Computed values

According to r2SCAN and r2SCAN+rVV10, CsTbS2 (P63/mmc) has a highest longitudinal-optic (LO) polar mode frequency of 292 cm-1.
According to r2SCAN and r2SCAN+rVV10, Sr3Se2S (P-3m1, trigonal) has a highest longitudinal-optic (LO) polar mode frequency of 265 cm-1.
According to r²SCAN, KSr4(BO3)3 (Ama2, orthorhombic) has a highest longitudinal-optic (LO) polar mode frequency of 1341 cm-1.
According to r²SCAN, thortveitite-type magnesium diphosphate has a highest longitudinal-optic (LO) polar mode frequency of 1244 cm-1.
According to r2SCAN and r2SCAN+rVV10, Ga4SbAs3 (P-43m, cubic) has a highest longitudinal-optic (LO) polar mode frequency of 273 cm-1.
According to r²SCAN, In3GaO6 (Ia-3, cubic) has a highest longitudinal-optic (LO) polar mode frequency of 626 cm-1.
According to r2SCAN and r2SCAN+rVV10, AgCuInGaTe4 (I-4, tetragonal) has a highest longitudinal-optic (LO) polar mode frequency of 212 cm-1.
At the r²SCAN level, Sr5Mo2N7 (P-1) shows a highest longitudinal-optic (LO) polar mode frequency of 870 cm-1.
At the r²SCAN level, Sr2Bi2O5 (P21/c, monoclinic) shows a highest longitudinal-optic (LO) polar mode frequency of 640 cm-1.
At the r²SCAN level, Ba3La2(CO3)5F2 (C2/m) shows a highest longitudinal-optic (LO) polar mode frequency of 1551 cm-1.
At the r²SCAN level, Na5Dy4Si4O16F (I-4, tetragonal) shows a highest longitudinal-optic (LO) polar mode frequency of 1039 cm-1.
According to r2SCAN and r2SCAN+rVV10, Tl2Au2P2Se6 (C2/m) has a highest longitudinal-optic (LO) polar mode frequency of 468 cm-1.
According to r²SCAN, CuHg2BS4 (I-4) has a highest longitudinal-optic (LO) polar mode frequency of 613 cm-1.
At the r2SCAN+U and HSE06 level, CaCoF5 (C2/c) shows a highest longitudinal-optic (LO) polar mode frequency of 700 cm-1.
At the r2SCAN and r2SCAN+rVV10 level, BaBiCuSe3 (P21/m, monoclinic) shows a highest longitudinal-optic (LO) polar mode frequency of 192 cm-1.
At the r2SCAN and r2SCAN+rVV10 level, antiperovskite Sr3PN (Pm-3m, cubic) shows a highest longitudinal-optic (LO) polar mode frequency of 408 cm-1.
According to r²SCAN, La4SiO8 (Pnma, orthorhombic) has a highest longitudinal-optic (LO) polar mode frequency of 904 cm-1.
According to r2SCAN and r2SCAN+rVV10, InSb2S4Cl (C2/m, monoclinic) has a highest longitudinal-optic (LO) polar mode frequency of 348 cm-1.
According to r²SCAN, RuAsP (Pmn21) has a highest longitudinal-optic (LO) polar mode frequency of 464 cm-1.
At the r2SCAN+U and HSE06 level, BiCr3(BO3)4 (R32, rhombohedral) shows a highest longitudinal-optic (LO) polar mode frequency of 1432 cm-1.
According to r2SCAN+U and HSE06, CaMn2P2 (I4/mmm, tetragonal) has a highest longitudinal-optic (LO) polar mode frequency of 327 cm-1.
According to r2SCAN+U and HSE06, V2Si4O11 (P-1, triclinic) has a highest longitudinal-optic (LO) polar mode frequency of 1282 cm-1.
According to r2SCAN and HSE06, Y2IrO6 (P21/c, monoclinic) has a highest longitudinal-optic (LO) polar mode frequency of 733 cm-1.
At the r2SCAN and r2SCAN+rVV10 level, MoSeS (molybdenum sulfide selenide) (P-3m1, trigonal) shows a highest longitudinal-optic (LO) polar mode frequency of 441 cm-1.
According to r2SCAN and r2SCAN+rVV10, WS2 (tungsten disulphide) (P-6m2, hexagonal) has a highest longitudinal-optic (LO) polar mode frequency of 442 cm-1.
At the r2SCAN+U and HSE06 level, Ba3MnNb2O9 (barium manganese niobate) (P-3m1, trigonal) shows a highest longitudinal-optic (LO) polar mode frequency of 791 cm-1.
At the r2SCAN and r2SCAN+rVV10 level, α-magnesium dichloride (R-3m, rhombohedral) shows a highest longitudinal-optic (LO) polar mode frequency of 401 cm-1.
At the r2SCAN and r2SCAN+rVV10 level, W3MoSe6S2 (P3m1, trigonal) shows a highest longitudinal-optic (LO) polar mode frequency of 423 cm-1.
At the r²SCAN level, MgGeP2 (magnesium germanium phosphide) (I-42d, tetragonal) shows a highest longitudinal-optic (LO) polar mode frequency of 419 cm-1.
At the r²SCAN level, Al2SiO5 (Pnnm) shows a highest longitudinal-optic (LO) polar mode frequency of 1088 cm-1.
According to r2SCAN and r2SCAN+rVV10, Ca3AlSb3 (Pnma) has a highest longitudinal-optic (LO) polar mode frequency of 305 cm-1.
According to r²SCAN, LaMgB5O10 (lanthanum magnesium pentaborate) (P21/c, monoclinic) has a highest longitudinal-optic (LO) polar mode frequency of 1468 cm-1.